crystal, system, functional, remark, result
bond cleavage in the gas-phase Sr(O2CH) anion yielding neutral Sr and the O2CH anion, -, ωB97M-V//ωB97X-D3(BJ), not checked against measurements, ΔE_diss(0 K) 1.98 eV
Ga2O3 (amorphous), "O atom (bonded to 3 Ga; 3.35 Å from the defect) at an O vacancy (charge 0; the missing O was bonded to 3 Ga; nearest metals Ga at 1.5 Å, Ga at 1.6 Å, Ga at 2.5 Å, Ga at 3.3 Å and Ga at 3.3 Å)", LAK on r2SCAN geometries, such values missed their lab check; a learned potential made the glass, ¹⁷O quadrupolar coupling constant C_Q 5.79 MHz
"slab model of the monoclinic Hf0.5Zr0.5O2 (011) surface (P21/c, free-standing, 8 cation layers)", "Hf and Zr alternating from plane to plane, clean and uncapped", r2SCAN+rVV10, not checked against measurements, surface energy per unit area (mean of both faces) 1.9 J m-2; total energy relative to the bulk m-phase (P21/c) 553.8 meV per cation; magnitude of the vacuum-level step across the film 0.00 eV
clean TiN(100) surface, "ordered monolayer of the thiol C18H38S (R-SH → RS* + ½ H2, R = octadecyl), Γ = 4.48 molecules nm⁻², 2/cell", optB88-vdW on rev-vdW-DF2 geometries, not checked against measurements, reaction energy per molecule relative to the uncoated surface and gas-phase molecules (negative = favorable) -3.40 eV
a-In–Ga–Zn–O with cation ratio In:Ga:Zn = 10:1:1, "O atom (bonded to 4 In; to 3 In without the defect; 2.52 Å from the defect) at interstitial H (charge -1; as H on metal; nearest metals In at 1.8 Å, In at 1.9 Å, Ga at 3.1 Å, Ga at 3.3 Å and In at 3.3 Å)", HSE06 on r2SCAN geometries, such values missed their lab check; a learned potential made the glass; usually not the lowest form at this charge; includes a lasting rearrangement of the glass, ¹⁷O quadrupolar coupling constant C_Q 3.31 MHz
"Si3N4(0001) (β phase, NH2: 6.0 nm⁻², NH: 6.0 nm⁻²)", "Hf atom (in Cl4H5HfN3Ta; bonded to 3 N, and to 4 N of the surface) of the adsorbed product of the step Hf-N-H* + TaCl5 → Hf-N-TaCl4* + HCl (earlier: HfCl4 binds at N-H and loses Cl as HCl, then NH3 replaces the grafted group's Cl with NH2, releasing HCl (three times)), surface coverage 0.67 nm⁻²", r2SCAN ΔSCF on r2SCAN+rVV10 geometries, "its lab check passed, but had no case like this; its calibration, in a metal, may not carry over; the product may have lower forms; less sure for a transition metal in a compound", "EB(Hf 4f7/2) (adsorbate-free surface E_vac = 0, calibrated to one experimental line) 19.39 eV"
gallium-doped tetragonal Hf0.5Zr0.5O2 (space group P42/nmc) with Ga on 6.25% of its cation sites and compensating vacancies on 1.56% of its O sites, "in-plane lattice fixed to the polar phase's (111) plane at +3% biaxial strain, most stable orientation of this phase, one Hf15Zr15Ga2O63 special quasirandom structure", HSE06 on r2SCAN+rVV10 geometries, "not checked against measurements; the tetragonal cell is distorted, and is tetragonal only on average", calculated band gap (counting any defect levels) 5.7 eV
m-zirconium oxide, "Cu incorporated on the Zr sublattice, charge -2, spin 1/2, about C1 symmetry, nucleus: O with 4 Zr at 2.14 to 2.26 Å, 4.41 Å from the atom with the most spin", DD-PBE0 on HSE06 geometries, -, a_iso(¹⁷O) -1.97 MHz; ¹⁷O anisotropic hfi parameter (A∥ − a)/2 -0.88 MHz; ¹⁷O CQ -0.81 MHz; local spin population from Voronoi analysis 0.005 electrons
"ZnO in the flat-layer P6_3/mmc-type hexagonal structure (planarity imposed), 50% of cation sites occupied by Mg", "wz (0001) in-plane lattice, ε∥ = -1%, 1 SQS, Zn24Mg24O48", r2SCAN+rVV10, not checked against measurements, film energy relative to the wurtzite-type film 233.6 meV per formula unit
H_O in a-InGaZnO4 (cooling rate 270 K/ps), mean over 4 sites with 1 In + 1 Ga + 2 Zn around the site, HSE06, "a learned potential made the glass; not checked against measurements; the RPA puts such levels lower in energy; leaves out sites that trap nothing; some of its traps are shallow in r2SCAN, and may ionise in a larger cell", "(+1/-1) charge transition level below the conduction band minimum, after any downhill hop in each charge state -0.83 eV"
baddeleyite-type hafnium dioxide, "vacancy-Al pair (Vac_O–Al_Hf), charge-state-specific ground-state geometry", r2SCAN, its two charges lie on unlike sites or axes; not checked against measurements, "E(0/−1) - E_VBM 3.83 eV; dε(0/-1)/dP, referenced to the VBM -7 meV/GPa; d(EC − ET)/dp, 0/-1 level 13 meV/GPa"
the reaction Si3H8* + Cl* → SiH3SiH2SiH2* + HCl* on Si-terminated NbSi2(10-12), -, harmonic transition-state theory on RPBE//rev-vdW-DF2, "a lower path, on which other bonds change too, may exist", "log10 of the forward rate constant in s⁻¹ at 200 °C, per site at unit coverages -4.7; log10 of the forward rate constant in s⁻¹ at 300 °C, per site at unit coverages -1.3; log10 of the forward rate constant in s⁻¹ at 400 °C, per site at unit coverages 1.1; lg(k_rev/s⁻¹) at 300 °C, site-normalised, unit coverages 2.4"